Within optB88-vdW//r2SCAN+rVV10, the reaction O-H* + Ru(acac)2(CO)2 → O-Ru(acac)(CO)2* + Hacac (Ru(acac)2(CO)2 = bis(acetylacetonato)dicarbonylruthenium) at a full inhibitor layer of acetic acid (bound by AcOH + OH* → C2H3O2* + H2O; 3.4 per nm²), less one molecule per cell, on a-SiO₂ slab with 4.1 surface OH per nm² (1.45 nm² surface unit cell) (remark: not checked against measurements; one patch of a glass that a learned potential made; the slab has a lower form) is found to have a transition-state energy (relative to the separated reactants) of 0.06 eV, an activation barrier (from the adsorbed state) of 1.34 eV, a shift of the transition-state energy by the inhibitor (inhibited less uninhibited surface, each at its best site) of 0.58 eV, a reaction energy (from the separated reactants to the adsorbed products) of -0.70 eV and a reaction energy (from the separated reactants to the separated products) of 0.44 eV.